| Compound | System | Functional | Result |
|---|---|---|---|
| Ge-substituted PtSi(011) (Si-terminated, one Si → Ge, site depth 3.1 Å) | indexed with b < a < c | rev-vdW-DF2 | Δz of Ge from the topmost clean-surface atoms (positive outward) -3.03 angstrom; displacement Δr of Ge from its nominal lattice site 0.04 angstrom; distance from the germanium atom to its nearest platinum neighbor 2.45 angstrom; distance from the germanium atom to its nearest silicon neighbor 2.93 angstrom; Bader charge of the germanium atom 0.66 e; maximal displacement magnitude among host atoms 0.12 angstrom |
| Ge-substituted Al₃Ti(110) (Al-terminated, one Al → Ge, site depth 5.4 Å) | - | rev-vdW-DF2 | Δz of Ge from the topmost clean-surface atoms (positive outward) -5.36 angstrom; displacement Δr of Ge from its nominal lattice site 0.01 angstrom; distance from the germanium atom to its nearest aluminum neighbor 2.71 angstrom; distance from the germanium atom to its nearest titanium neighbor 2.82 angstrom; Bader charge of the germanium atom -1.45 e; maximal displacement magnitude among host atoms 0.06 angstrom |
| Ge in place of one Ru atom 0.7 Å below the Ru(10-10) surface | Ge relaxes off the site | rev-vdW-DF2 | Δz of Ge from the topmost clean-surface atoms (positive outward) 0.15 angstrom; displacement Δr of Ge from its nominal lattice site 0.84 angstrom; distance from the germanium atom to its nearest ruthenium neighbor 2.56 angstrom; Bader charge of the germanium atom 0.15 e; maximal displacement magnitude among host atoms 0.03 angstrom |
| Ge in place of one Si atom in the top plane of the Ru/Si-terminated CsCl-type RuSi(110) surface | - | rev-vdW-DF2 | Δz of Ge from the topmost clean-surface atoms (positive outward) 0.39 angstrom; displacement Δr of Ge from its nominal lattice site 0.39 angstrom; distance from the germanium atom to its nearest ruthenium neighbor 2.61 angstrom; distance from the germanium atom to its nearest silicon neighbor 2.94 angstrom; Bader charge of the germanium atom 0.20 e; maximal displacement magnitude among host atoms 0.05 angstrom |
| single Ge_Mo defect on a site 4.0 Å under the stepped (321) surface of Mo | - | rev-vdW-DF2 | Δz of Ge from the topmost clean-surface atoms (positive outward) -4.04 angstrom; displacement Δr of Ge from its nominal lattice site 0.04 angstrom; distance from the germanium atom to its nearest molybdenum neighbor 2.73 angstrom; Bader charge of the germanium atom -0.44 e; maximal displacement magnitude among host atoms 0.05 angstrom |
| single Ge_Ir defect on a site 0.7 Å under the stepped (211) surface of Ir | - | rev-vdW-DF2 | Δz of Ge from the topmost clean-surface atoms (positive outward) -0.53 angstrom; displacement Δr of Ge from its nominal lattice site 0.25 angstrom; distance from the germanium atom to its nearest iridium neighbor 2.63 angstrom; Bader charge of the germanium atom 0.57 e; maximal displacement magnitude among host atoms 0.11 angstrom |
| Ge in place of one Si atom in the top plane of the Mo/Si-terminated tetragonal MoSi2(110) surface | - | rev-vdW-DF2 | Δz of Ge from the topmost clean-surface atoms (positive outward) 0.22 angstrom; displacement Δr of Ge from its nominal lattice site 0.22 angstrom; distance from the germanium atom to its nearest silicon neighbor 2.58 angstrom; distance from the germanium atom to its nearest molybdenum neighbor 2.64 angstrom; Bader charge of the germanium atom -0.19 e; maximal displacement magnitude among host atoms 0.06 angstrom |